Calculated properties

1. ordered Hf<sub>0.5</sub>Zr<sub>0.5</sub>O<sub>2</sub> (No. 7), F<sub>O</sub>-C<sub>O</sub> associate, polar orthorhombic phase, Hf and Zr in alternate (001) planes, charge -2, spin 1/2, on the O site with 1 Hf and 2 Zr at a mean 2.11 Å and the O site with 2 Hf and 2 Zr at a mean 2.19 Å, about C1 symmetry, nucleus: Hf with 7 O at 2.03 to 2.26 Å, 3.38 Å from the atom with the most spin: HSE06 (remark: hardly checked against measurements for such a metal; the isotropic part lacks core polarization) isotropic component of the ¹⁷⁷Hf hyperfine tensor 29.7 MHz, axial part (A∥ − A<sub>iso</sub>)/2 of the ¹⁷⁷Hf hyperfine tensor -0.85 MHz
2. the aqueous cleavage of the Cd-Te bond of Cd(OH)(H2O)2-TeH (a cluster model of CdTe) by OH⁻, 3 further explicit waters, etchant at 1 mol/L, hydrolysis: r²SCAN-D4/SMD//B3LYP-D4 (remark: this method missed its lab check; the metal has fewer neighbors than in many solids, so may react far more easily than its film; the metal may hold too few waters; ωB97M-V's barriers on metals are below measured ones) activation free energy at 25 °C (largest rise from the reactants or any earlier minimum) 60.3 kJ mol⁻¹, log10(k<sub>Eyring</sub>/s⁻¹) per bond at 25 °C with 1 mol/L etchant 2.2
3. SiCl<sub>2</sub>SiCl<sub>3</sub>(ads) on HfSi(210) (Si-term., b < c < a): r²SCAN+rVV10//rev-vdW-DF2 (remark: the same calculation in rev-vdW-DF2 missed its lab check; some starts fell apart, so it may be short-lived) reaction energy to form it from the gases HCl, SiH<sub>4</sub> and H<sub>2</sub> -6.42 eV
4. INT2 of the aqueous Si–N bond cleavage in the Si(NHSiH<sub>3</sub>)<sub>2</sub>(NH<sub>2</sub>)–NHSiH<sub>3</sub> silicon nitride model cluster by H<sub>3</sub>PO<sub>4</sub> with H<sub>3</sub>O⁺, 3 further explicit waters, etchant at 1 mol/L, its parts already together, associative path; at this point: adduct: B3LYP-D4/C-PCM Si–N_LG distance (LG: leaving group) 2.026 Å, Si–O bond distance (new bond) 1.686 Å, entering group–reaction centre–leaving group bond angle 86 degrees
5. SiO<sub>2</sub>(101) (α-cristobalite, 4.9 single silanols/nm²), band of the Si-O stretch of O bonded to Hf and Si (mixed with the Hf-O stretch of O bonded to Hf and Si; one mode per cell) at the reacting site before the step O-HfCl3* + MeOH → O-HfCl2(OMe)* + HCl (earlier: HfCl4 binds at O-H and loses Cl as HCl), 1.6 nm² surface cell: rev-vdW-DF2 (remark: such values missed their lab check in r2SCAN+rVV10) wave number (harmonic) 997 cm^-1
6. the reaction SiH3CH3* → SiH2CH3* + H* on Si-terminated tetragonal WSi2(112) precovered with 4.0 N(CH3)2 per nm², 1.24 nm² cell: rev-vdW-DF2 (remark: this method missed its lab check on clean surfaces' barriers) activation barrier relative to the adsorbed reactant 0.94 eV, reverse activation barrier from the separately adsorbed products 1.50 eV, E<sub>TS</sub> relative to the gas-phase reactant 0.65 eV
7. Cu monomer on Ta(110) with a quarter of the first-layer atoms replaced by Mg: transition-state theory on RPBE with r²SCAN+rVV10's prefactor (remark: not checked against measurements; the added element's arrangement is assumed; the prefactor is assumed, and may be tenfold off) per-path rate constant for adatom exchange with a surface atom at 25 °C 3e-05 s⁻¹, per-path rate constant for adatom exchange with a surface atom at 100 °C 0.077 s⁻¹, per-path rate constant for adatom exchange with a surface atom at 250 °C 590 s⁻¹, per-path rate constant for adatom exchange with a surface atom at 400 °C 84000 s⁻¹
8. thermal ALD of NiSi2 on Si-terminated NiSi2(111) from NiCp2, then Si2Cl6, then H2, doses: 10 Pa for 2 s then 100 Pa for 10 s then 100 Pa for 10 s, with 5 s purges: a mean-field microkinetic model on optB88-vdW//rev-vdW-DF2 (worse than guessing on published processes) (remark: this model missed its lab check; growth from the precursor alone may be false; the model has no sink for the precursor's carbon, so any that stays limits growth; saturation is unsure, as dense layers rebuild the surface; self-limited growth, off the film's composition, with solid C favoured) net Ni deposition per ALD cycle at 400 °C 1.0 atoms/nm²
9. amorphous indium-gallium oxide (2:1 In:Ga), O atom (bonded to 4 In; 3.37 Å from the defect) at an O vacancy holding two H (charge +2; as one H on metal and a hydroxyl; the missing O was bonded to 2 In and 2 Ga; nearest metals Ga at 1.9 Å, In at 2.2 Å, In at 2.3 Å, Ga at 3.3 Å and Ga at 3.5 Å): r2SCAN (remark: not checked against measurements; a learned potential made the glass; without the cell's charged background, about 0.2 eV higher per unit of positive charge; with the core hole its sign may differ) initial-state O 1s core-level binding energy shift relative to the O average in the defect-free film -0.02 eV, initial-state ΔBE(O 1s) vs. the same atom without the defect -0.12 eV
10. Ni<sub>3</sub>Al (No. 221), one Br atom captured by the Al monovacancy, nearest neighbors of Br: 12 Ni: r2SCAN (remark: run without spin, though r2SCAN would give the crystal moments) lowest of the three local vibrational mode energies of Br (host atoms fixed) 11 meV, energy quantum of the second-highest of the three localised bromine vibrations with the host held fixed 11 meV, vibrational quantum hν of Br in a rigid host (stiffest of three modes) 11 meV
11. HBr on AlN(10-10) with each top-layer Al capped by one F and each top-layer N by one H, molecular adsorption, coverage 1.08 nm⁻²: ωB97M-V//r²SCAN+rVV10 (remark: not checked against measurements) adsorption energy, negative when adsorption is favourable -0.43 eV
12. gaseous La(SiMe3)Cl2⁺, doublet, cation of: dichloro(trimethylsilyl)lanthanum: ωB97X-D3(BJ) internuclear separation R(La–Si) 3.003 Å, distance from central La to ligand Cl 2.537 Å, chlorine–lanthanum–chlorine angle 117 degrees, Cl-La-Si bond angle (min.) 85 degrees, maximum bond angle θ(Cl-La-Si) 86 degrees
13. intermediate local minimum on the gas-phase silylation path from IrCl(CO)<sub>3</sub> + Si<sub>2</sub>Cl<sub>6</sub> to Ir(SiCl<sub>3</sub>)(CO)<sub>3</sub> + SiCl<sub>4</sub>, S = 0, its only reacting bonds being the original Ir–Cl and the newly formed Ir–Si: PW6B95-D3(BJ)//ωB97X-D3(BJ) (remark: not checked against measurements) ΔH(298 K) relative to separated reactants -105.8 kJ mol⁻¹
14. first transition state for Ga-O bond cleavage by HF with H<sub>3</sub>O⁺ in the Ga<sub>2</sub>O<sub>3</sub> cluster model GaF<sub>2</sub>(H<sub>2</sub>O)-OGa(OH)<sub>2</sub>(H<sub>2</sub>O) in water, 3 further explicit waters, etchant at 1 mol/L, its parts already together, a path on which the metal first binds the new group; at this point: Ga-F forms and H transfer: B3LYP-D4/C-PCM entering group–reaction centre–leaving group angle 77 degrees
15. F-for-OH exchanged (1.7 nm⁻²) reconstructed amorphous InGaZnO<sub>4</sub> with OH, recoil ejection of F from the surface, PKA: F with 1 F–In bond to the surface, depth from topmost atom: 0.55 Å, direction: outward normal, cell: 1.16 nm², temperature: 0 K: r²SCAN molecular dynamics (remark: not checked against measurements; the fragment may still share charge with the slab where its flight was stopped; a learned potential made the glass; from the kinematics of one elastic head-on hit from behind, so not a sputtering threshold) He ion energy at which the maximum energy transfer equals the threshold recoil energy 9.96 eV, Ne ion energy at which the maximum energy transfer equals the threshold recoil energy 5.73 eV, Ar ion energy at which the maximum energy transfer equals the threshold recoil energy 6.55 eV, Kr ion energy at which the maximum energy transfer equals the threshold recoil energy 9.50 eV, Xe ion energy at which the maximum energy transfer equals the threshold recoil energy 13.0 eV, incident e⁻ energy at the onset of ejection by direct momentum transfer 47.4 keV
16. gaseous Fe2(acac)3(hfac)2, from the crystal with space group P-1, 2 formula units per primitive cell, an ordered model of a disordered crystal: rev-vdW-DF2 total dipole moment μ<sub>tot</sub> 7.08 D, mean Fe–O bond distance 2.045 Å